Simulation summary

formula  system  theory  remark  Zn 1s BE shift (initial state only) vs. mean Zn BE of the defect-free film [eV]  initial-state Zn 1s core-level shift (CLS) from the same atom's binding energy in the pristine structure [eV]
am-InGaZnO4  Zn atom (bonded to 5 O; 2.66 Å from the defect) at interstitial H (charge -1; as a hydroxyl; nearest metals Ga at 2.3 Å, Ga at 2.4 Å, Zn at 2.4 Å, In at 2.6 Å and Zn at 2.7 Å)  r²SCAN  not checked against measurements; a learned potential made the glass; it may ionize in a larger cell; metals trap two of the electrons, and in HSE06 such forms are almost never as stable as charge +1; includes a lasting rearrangement of the glass; without the cell's charged background, about 0.2 eV higher per unit of positive charge; with the core hole its sign may differ  -0.47  0.02